Computed values

rev-vdW-DF2 run on CH2CH2I on Ir(111) in the presence of preadsorbed EtCp (1.9 ligands/nm²), slab area 1.61 × 10⁻¹⁴ cm² per cell finished: minimum adsorbate–surface C–Ir distance = 2.13 angstrom, minimum adsorbate–surface I–Ir distance = 2.67 angstrom, maximum C–H bond distance in the adsorbate = 1.11 angstrom, r(C–C) within the adsorbate = 1.50 angstrom, d(C–I) in the adsorbate = 2.23 angstrom